First-principles data

Cu₂Ag₃Cl₅ in #12
functional: revPBE+D3(BJ)
remark: doubtful: it includes the strain energy of another functional's geometry
formation energy: -0.34 eV/atom

NbAs in #109, (100) slab, 8.6 Å film
functional: SCAN
remark: doubtful: it includes the strain energy of another functional's geometry
surface energy: 2.46 J/m2